First-principles data

CdHg3Te4 [P-43m] / DFT (PBEsol) / highest zone-centre vibration of the computed cell: 154.6 cm⁻¹ / energy of mixing from HgTe and CdTe in the F-43m structure: 3.880 meV/atom
WMoO5 [Amm2], (010) surface, 7.5 Å film / r2SCAN meta-GGA / work function: 4.17 eV